RPBE//PBE0-D3(BJ) run on gas-phase reaction Ir(MeCp)(cod) → Ir(MeCp) + cod, cod: 1,5-cyclooctadiene (remark: not checked against measurements) finished: molar enthalpy of reaction at 298 K = 403.4 kJ mol⁻¹